Calculated properties

crystal	symmetry	case	experimental value	functional	remark	result
Ge4Si	Imma	-0.75% biaxial strain in the (010) plane	-	Tersoff (force field)	-	strain energy E_s 1.439 meV per atom; mean biaxial stress (tension positive) -1.412 GPa
SrZnAsI	Pmm2, No. 25	-	-	PBE+D3(BJ)	-	formation enthalpy -0.73 eV atom⁻¹
TiO2	P3121	-	TiO2 (rutile, P42/mnm): density 4.23 g/cm³ (natural mineral)	DFT (LDA)	-	D_calc 2.293 g/cm^3; mean distance to the closest neighbouring atom 1.796 Å; unit cell dimension a 5.668 Å; lattice parameter c 6.235 Å; mean Ti-site bond distance (CN = 4) 1.796 Å
RhPt2	P-3m1, No. 164	+2.25% biaxial strain in the (0001) plane, other dimensions held	-	DFT-PBEsol	-	near-Fermi-level density of states (DOS, window half-width ≈ 0.2 eV) 2.013 states/eV per atom; average band velocity magnitude at E_F 3.352 10⁵ m/s
CdHgPCl	Pmm2	+2.4% biaxial strain in the (010) plane, other dimensions held	-	PBE+D3(BJ)	doubtful	harmonic mean of the directional hole effective masses 0.498 m0
LaNi2P2	I4/mmm, No. 139	-	-	SevenNet-0 (machine-learned potential)	-	formation enthalpy -1.02 eV atom⁻¹
Zn2HfSiO6	R3, No. 146	-	-	DFT-PBEsol	-	D_calc 7.096 g/cm^3; mean distance to the closest neighbouring atom 1.878 Å; unit cell dimension a 5.096 Å; lattice parameter c 13.52 Å; mean Hf-site bond distance (CN = 6) 2.086 Å
MoTeO6	Pmn21, No. 31	-1.5% biaxial strain in the (010) plane, other dimensions held	-	rev-vdW-DF2	-	mean distance to the closest neighbouring atom 1.838 Å; distance from oxygen to the closest atom in its first coordination shell 1.684 Å; longest O–neighbour distance in the first coordination sphere 1.985 Å
VTaSi4	Amm2, No. 38	-	-	PET-OMAD-S (machine-learned potential)	-	G_VRH 69.95 GPa; Hill-averaged Young's modulus 183.5 GPa
AgLiSb2Cl12	R-3m, No. 166	at 5 GPa	-	DFT-PBEsol	-	volume 26.9 A^3/atom
SmLa	R-3m, No. 166	-0.75% uniaxial strain along [1-100]	-	DFT-PBE	-	unit cell dimension a 3.714 Å; lattice parameter c 18.47 Å; D_calc 6.499 g/cm^3; mean distance to the closest neighbouring atom 3.714 Å; distance from samarium to the closest atom in its first coordination shell 3.714 Å; longest Sm–neighbour distance in the first coordination sphere 3.758 Å
L11 NiCu	-	at 2 GPa	-	r²SCAN+rVV10	-	volume 10.6 A^3/atom